CmVO3 (Pnma) | HSE06 hybrid DFT | largest absolute local magnetic moment on Cm (within atomic spheres): 6.40 μB | max abs(m) in V atomic spheres: 1.51 μB
SrInIrO6 (P-31c) | HSE06 hybrid DFT | max abs(m) in Ir atomic spheres: 0.76 μB | max abs(m) in O atomic spheres: 0.27 μB
SrCuCr₂O₈ (No. 2) | HSE06 hybrid DFT | max abs(m) in Cu atomic spheres: 0.76 μB
TlAg2CaCl8 (P2/m) | HSE06 hybrid DFT | max abs(m) in Ag atomic spheres: 0.21 μB | max abs(m) in Cl atomic spheres: 0.13 μB